Calculated properties

W₃Sm₂Si₄ [P2₁/c] by r2SCAN meta-GGA (remark: 4f levels left out) => calculated band-gap energy 0.00 eV